First-principles data

β-Si$_3$N$_4$(0001) surface terminated with 6.0 NH$_2$ and 6.0 NH per nm², band of the rock of CH3 bonded to N (the 3rd highest in wavenumber of 3 such; 4 modes per cell) at the reacting site before the step N-Hf(NH2)(NMe2)2* + NH3 → N-Hf(NH2)2(NMe2)* + HNMe2 (earlier: Hf(NMe2)4 binds at N-H and loses NMe2 as HNMe2, then NH3 replaces the grafted group's NMe2 with NH2, releasing HNMe2), 1.5 nm² cell by r²SCAN+rVV10 (remark: not checked against measurements) → per-cell infrared absorption intensity for light polarized normal to the surface 1.7 km/mol
a-InGaZnO$_4$ terminated by OH at an areal density of 6.9 nm⁻², band of the symmetric C-H stretch of CH3 bonded to C (2 modes per cell) at the reacting site after the step O-AlMe(OiPr)* + H2O → O-Al(OH)(OiPr)* + CH4 (earlier: AlMe2(OiPr) monomer binds at O-H and loses Me as CH4), 1.2 nm² cell by rev-vdW-DF2 (remark: not checked against measurements; one small patch, and a learned potential made the glass; the product may have lower forms) → per-cell infrared absorption intensity for light polarized normal to the surface 5.4 km/mol
(101) surface of α-cristobalite SiO$_2$ with 4.9 Q³ silanols/nm², band of the scissor of CH2 bonded to C and N (mixed with the antisymmetric deformation of CH3 bonded to C; 2 modes per cell) at the reacting site after the step O-H* + SiMe3(NEt2) → O-SiMe2(NEt2)* + CH4, 1.6 nm² cell by rev-vdW-DF2 (remark: not checked against measurements; the product may have lower forms) → per-cell infrared absorption intensity for light polarized normal to the surface 0.9 km/mol
bare Si(100), with buckled dimers (p(2×2)), band of the antisymmetric C-H stretch of CH3 bonded to N (mixed with the C-H stretch of CH3 bonded to N; the lower in wavenumber of 2 such; 2 modes per cell) at the reacting site after the step HfCp(NMe2)3 → Hf(C5H5)(NMe2)2* + NMe2*, 1.2 nm² cell by GGA-PBEsol (remark: not checked against measurements; the product may have lower forms; rough, from few k-points) → integrated IR absorption intensity per cell, summed over both in-plane polarisations 55 km/mol
hydroxyl-terminated monoclinic HfO$_2$($\bar{1}$11) with 2.3 terminal and 2.3 bridged OH per nm², band of the antisymmetric Hf-O stretch of O bonded to two Hf and Mo (one mode per cell) at the reacting site before the step O-MoF5* + H2O → O-MoF4(OH)* + HF (earlier: MoF6 binds at O-H and loses F as HF), 1.3 nm² cell by GGA-PBEsol (remark: not checked against measurements; other bonds also changed, which the equation doesn't show) → per-cell infrared absorption intensity for light polarized normal to the surface 2.9 km/mol
bare InP(110), band of the antisymmetric deformation of CH3 bonded to N (3 modes per cell) at the reacting site after the step SiMe3(NMe2) → SiMe3* + NMe2*, 1.5 nm² cell by GGA-PBEsol (remark: not checked against measurements; the product may have lower forms; rough, from few k-points) → integrated IR absorption intensity per cell, summed over both in-plane polarisations 44 km/mol